* Sr-Co-Cd compound Sr2Co5Cd5 in P-6m2: SevenNet-l3i5 (machine-learned potential) minimum optical phonon frequency ω_min at the Γ point (imaginary modes negative) 35.83 cm^-1